formula; symmetry; system; theory; result
hafnium triselenide; P2_1/m; [100]–[010] shear strain: +1.5%; r2SCAN+D3(BJ); "E_strained − E_unstrained 0.510 meV per atom; τ 0.464 GPa"
AgCuHgPbTe4; I-4; on the lattice of AgCuHgGeTe4; HSEsol; D(E) averaged from about 0.2 eV below to about 0.2 eV above E_F 0.062 states/eV per atom